Simulation summary

Formula	Symmetry	System	Theory	Result
Fe3Pd	Cmmm	(010) surface, 4.2 Å film	GGA-PBE	mean distance to the nearest neighbour 2.468 Å; distance between the film's outermost nuclei 2.267 Å; shortest distance between two atoms 2.393 Å
fluorite-type SrCl2	Fm-3m	(110) surface, 12.2 Å film	r²SCAN	mean distance to the nearest neighbour 2.963 Å; distance between the film's outermost nuclei 10.02 Å; shortest distance between two atoms 2.879 Å
Mo	Im-3m	(111) surface, 7.2 Å film	GGA-PBEsol	mean distance to the nearest neighbour 2.570 Å; distance between the film's outermost nuclei 5.883 Å; shortest distance between two atoms 2.481 Å
HfPtSi	Pnma	(010) surface, 5.9 Å film	r²SCAN	mean distance to the nearest neighbour 2.512 Å; distance between the film's outermost nuclei 4.197 Å; shortest distance between two atoms 2.316 Å
germanium diselenide (GeSe₂)	Pa3̄	(110)-oriented surface, thickness t = 7.2 Å	GGA-PBEsol	mean distance to the nearest neighbour 2.433 Å; distance between the film's outermost nuclei 6.346 Å; shortest distance between two atoms 2.329 Å
Pb₂SnSe₂Te	Imm2	(100)-oriented surface, thickness t = 4.4 Å	GGA-PBEsol	mean distance to the nearest neighbour 2.810 Å; distance between the film's outermost nuclei 2.385 Å; shortest distance between two atoms 2.726 Å
titanium nitride (TiN)	-	(110)-oriented surface, thickness t = 8.9 Å	GGA-PBEsol	mean distance to the nearest neighbour 2.032 Å; distance between the film's outermost nuclei 7.373 Å; shortest distance between two atoms 1.975 Å
Bi2OS2	P4/nmm	sheet, 1 layer	PBE+D3(BJ)	mean distance to the nearest neighbour 2.501 Å; height between the outermost atoms 11.02 Å; lattice constant a 3.937 Å
SnGeTe₂	Cm	(010)-oriented surface, thickness t = 12.9 Å	r²SCAN	mean distance to the nearest neighbour 2.827 Å; distance between the film's outermost nuclei 11.01 Å; shortest distance between two atoms 2.731 Å
orthorhombic PtSi	Pnma	(001) surface, 11.8 Å film	GGA-PBEsol	mean distance to the nearest neighbour 2.404 Å; distance between the film's outermost nuclei 10.81 Å; shortest distance between two atoms 2.367 Å
chalcopyrite CuGaSe2	I-42d	(110) surface, 8.1 Å film	GGA-PBE	mean distance to the nearest neighbour 2.394 Å; distance between the film's outermost nuclei 6.742 Å; shortest distance between two atoms 2.343 Å
MnP-type palladium monosilicide	-	(010)-oriented surface, thickness t = 6.9 Å	GGA-PBEsol	mean distance to the nearest neighbour 2.372 Å; distance between the film's outermost nuclei 4.932 Å; shortest distance between two atoms 2.346 Å